DFT results

We ran DFT (r2SCAN) on Ti at the Σ13 (31-40)[0001] symmetric tilt grain boundary in hcp Ru (one solute atom per 0.83 nm²) (remark: not checked against measurements; the host has moments that may be an artifact) and found that its free-surface segregation energy from a substitutional site in bulk Ru (negative if bound) (solute left where the cleavage finds it) is -0.65 eV.